Computed values

LAK on r2SCAN geometries predicts that MgZnO2, Pmc2₁ phase, with 12.5% of Zn replaced by W (2.6 × 10^21 cm^-3) (ordered alloy host, neutral periodic dopants, undoped r2SCAN lattice kept, Wyckoff site symmetry m, no SOC) (remark: not checked against measurements; the host is distorted throughout the cell; another form is close in energy, and other methods may prefer it; the valence band edge is ill-defined) has a calculated mean energy of the lowest majority-spin impurity band in the gap (above the valence band edge) of 1.68 eV, a calculated bottom of the lowest majority-spin impurity band in the gap (above the valence band edge) of 1.17 eV, a calculated top of the lowest majority-spin impurity band in the gap (above the valence band edge) of 1.86 eV, a filling of the lowest majority-spin impurity band in the gap of 100 %, a share on W of the lowest majority-spin impurity band in the gap of 6 % and a share on W's neighbors of the lowest majority-spin impurity band in the gap of 3 %.

DFT-r2SCAN predicts that cubic BN (F-43m) with Ge/(Ge+N) = 3.12% (2.7×10²¹ cm⁻³) (neutral dopants in a periodic supercell, lattice constants fixed at the undoped r2SCAN values, 3m site symmetry, without SOC) (remark: not checked against measurements; another form is close in energy, and other methods may prefer it) has a calculated mean energy of the lowest majority-spin impurity band in the gap (above the valence band edge) of 1.62 eV, a calculated bottom of the lowest majority-spin impurity band in the gap (above the valence band edge) of 1.37 eV, a calculated top of the lowest majority-spin impurity band in the gap (above the valence band edge) of 2.01 eV, a filling of the lowest majority-spin impurity band in the gap of 100 %, a share on Ge of the lowest majority-spin impurity band in the gap of 33 % and a share on Ge's neighbors of the lowest majority-spin impurity band in the gap of 28 %.

LAK on r2SCAN geometries gives β-Ga2O3 (C2/m) with Mn on 8.33% of the Ga sites (3.2×10²¹ cm⁻³) (periodic array of neutral dopants, site beside 6 O, at the undoped r2SCAN lattice, site symmetry m, no spin-orbit coupling) (remark: not checked against measurements; another form is close in energy, and other methods may prefer it) a calculated mean energy of the lowest majority-spin impurity band in the gap (above the valence band edge) of 1.72 eV, a calculated bottom of the lowest majority-spin impurity band in the gap (above the valence band edge) of 1.54 eV, a calculated top of the lowest majority-spin impurity band in the gap (above the valence band edge) of 1.90 eV, a filling of the lowest majority-spin impurity band in the gap of 100 %, a share on Mn of the lowest majority-spin impurity band in the gap of 59 % and a share on Mn's neighbors of the lowest majority-spin impurity band in the gap of 34 %.

HSE06 on r2SCAN geometries predicts that R3m InGaZnO4 with 11.1% of the Ga atoms replaced by Se (1.4×10²¹ cm⁻³) (Ga and Zn on separate crystal planes, periodically arranged neutral dopants, cell fixed to the undoped r2SCAN one, site point group m, spin-orbit interaction omitted) (remark: not checked against measurements; another form is close in energy, and other methods may prefer it) has a calculated mean energy of the lowest majority-spin impurity band in the gap (above the valence band edge) of 0.21 eV, a calculated bottom of the lowest majority-spin impurity band in the gap (above the valence band edge) of 0.02 eV, a calculated top of the lowest majority-spin impurity band in the gap (above the valence band edge) of 0.24 eV, a filling of the lowest majority-spin impurity band in the gap of 100 %, a share on Se of the lowest majority-spin impurity band in the gap of 14 % and a share on Se's neighbors of the lowest majority-spin impurity band in the gap of 54 %.

LAK on r2SCAN geometries gives 4H-SiC (space group P6₃mc) in which Mn replaces 6.25% of the C atoms (3.0×10²¹ cm⁻³) (periodic array of neutral dopants, hexagonal site beside 4 Si, at the undoped r2SCAN lattice, site symmetry m, no SOC) (remark: not checked against measurements; another form is close in energy, and other methods may prefer it) a calculated mean energy of the lowest majority-spin impurity band in the gap (above the valence band edge) of 0.49 eV, a calculated bottom of the lowest majority-spin impurity band in the gap (above the valence band edge) of 0.18 eV, a calculated top of the lowest majority-spin impurity band in the gap (above the valence band edge) of 0.80 eV, a filling of the lowest majority-spin impurity band in the gap of 100 %, a share on Mn of the lowest majority-spin impurity band in the gap of 67 % and a share on Mn's neighbors of the lowest majority-spin impurity band in the gap of 11 %.

LAK on r2SCAN geometries gives GaN (P63mc) with Sn on 6.25% of the N sites (2.7×10²¹ cm⁻³) (periodic array of neutral dopants, at the undoped r2SCAN lattice, no spin-orbit coupling) (remark: not checked against measurements) a calculated mean energy of the lowest majority-spin impurity band in the gap (above the valence band edge) of 0.89 eV, a calculated bottom of the lowest majority-spin impurity band in the gap (above the valence band edge) of 0.24 eV, a calculated top of the lowest majority-spin impurity band in the gap (above the valence band edge) of 1.29 eV, a filling of the lowest majority-spin impurity band in the gap of 100 %, a share on Sn of the lowest majority-spin impurity band in the gap of 36 % and a share on Sn's neighbors of the lowest majority-spin impurity band in the gap of 30 %.